CrFeIr2 [Pmm2]
functional: r2SCAN
total DOS at the Fermi energy calculated with SOC: 0.79 per eV per atom
SOC-corrected cohesive energy: 5.41 eV atom⁻¹

Ag1 Fe1 O6 Si2 [#15]
functional: r2SCAN+U
modulus of rigidity: 60.8 GPa
E: 159 GPa
Poisson's ratio (μ): 0.30
mass per unit volume: 4.72 g/cm^3
bulk modulus: 132 GPa
universal anisotropy index A^U: 0.28